transition-state theory on optB88-vdW//r2SCAN+rVV10 (no better than guessing on published processes) predicts that the initial uptake of Si(NCO)4 with no inhibitor on bare Cu(111) vs. amorphous Si3N4, NH2 and NH densities 4.3 and 4.3 nm⁻² (precursor at 10 Pa) (remark: r2SCAN+rVV10 missed its lab check on sticking probabilities; first steps on ideal surfaces, not a film's selectivity; one patch of a glass that a learned potential made; the limits are for a further step that takes 1 s or no time; the slab has a lower form; this approach missed its lab check on selectivity; uptake on Cu(111) may be too high) has a lower bound on the uptake rate on Cu(111) relative to that on Si3N4 at 250 °C, as log10 of -10.6, a lower bound on the uptake rate on Cu(111) relative to that on Si3N4 at 350 °C, as log10 of -10.5, an upper limit of log10 of the uptake rate on Cu(111) over that on Si3N4 at 250 °C of -8.2 and an upper limit of log10 of the uptake rate on Cu(111) over that on Si3N4 at 350 °C of -6.5.